DFT results

With RPA@r2SCAN, we obtain for ordered Hf0.5Ti0.5B2 in P6/mmm, No. 191 a ΔHf of -1.03 eV/atom.

Calculations on CdGe4Te5 in I4/mmm with PET-OMat-S (machine-learned potential) yield a ΔHf of -0.12 eV/atom.